Calculated properties

compound & space group & case & functional & remark & result \\
\hline
AgSn2Sb3 & Cc & interstitial B & r²SCAN+rVV10 & with the framework broken & E$_b$ of one added B atom -2.61 eV \\
tetragonal MgRu$_2$O$_6$ & P4$_2$/mnm & B$_\text{i}$ center & DFT (r2SCAN) & may include the filling of a band & E$_b$ of one added B atom 4.16 eV \\
cubic Co (cobalt) & Fm$\bar{3}$m & B$_\text{i}$ center & DFT (r2SCAN) & - & E$_b$ of one added B atom -1.36 eV; partial atomic volume of a single added B atom 5.4 Å³; change in total cell magnetisation on addition of one boron atom -2.08 μ_B \\
tetragonal RbFe$_2$P$_2$ & I4/mmm & B$_\text{i}$ center & DFT (r2SCAN) & may include the filling of a band & E$_b$ of one added B atom -1.73 eV \\
triclinic Ta$_6$S & P$\bar{1}$ & B$_\text{i}$ center & DFT (r2SCAN) & - & E$_b$ of one added B atom 1.26 eV; partial atomic volume of a single added B atom 6.2 Å³; change in total cell magnetisation on addition of one boron atom 0.00 μ_B \\
BaNiGe & Pnma & interstitial B & DFT (r2SCAN) & with the framework broken & E$_b$ of one added B atom -0.93 eV \\
WC-type vanadium nitride & P$\bar{6}$m2 & B$_\text{i}$ center & DFT (r2SCAN) & - & E$_b$ of one added B atom -2.70 eV; partial atomic volume of a single added B atom 5.9 Å³; change in total cell magnetisation on addition of one boron atom 0.00 μ_B \\
Hf2TaC2 & C2/c & interstitial B & DFT (r2SCAN) & - & E$_b$ of one added B atom 1.43 eV; partial atomic volume of a single added B atom 2.8 Å³; change in total cell magnetisation on addition of one boron atom 0.00 μ_B \\